Computed values

## Gd5Y3O12 (space group I212121)
r2SCAN results
shear modulus μ: 61 GPa
Young's modulus (Y): 161 GPa

## O$_5$SiV$_2$ (space group Fddd)
r2SCAN+U results
shear modulus μ: 73 GPa
Young's modulus (Y): 195 GPa

## Al$_2$MgN$_4$Sn (space group I-42m)
GW (G0W0 from HSE06) results
computed energy gap: 4.1 eV

## Cu3SiO4 (space group Cmme)
HSE06 results
computed E$_g$^dir: 2.14 eV